Calculated properties

compound, case, method, remark, C_Q (e²qQ/h) of ²H [MHz], quadrupolar asymmetry parameter ηQ
amorphous InGaZnO4 (cooled at 3 K/ps), "H atom (of a hydroxyl; nearest O at 0.984 and 1.74 Å; its O has Zn at 1.99 Å (which has 5 O), Zn at 2.00 Å (4 O), In at 2.24 Å (7 O)) at interstitial H (charge -1; as a hydroxyl; nearest metals Ga at 2.4 Å, Zn at 2.5 Å, Zn at 2.6 Å, In at 2.7 Å and In at 2.8 Å)", LAK on r2SCAN geometries, "such values missed their lab check, which had only other elements; a learned potential made the glass; metals trap two of the electrons, and in HSE06 such forms are almost never as stable as charge +1; includes a lasting rearrangement of the glass", 0.225, 0.03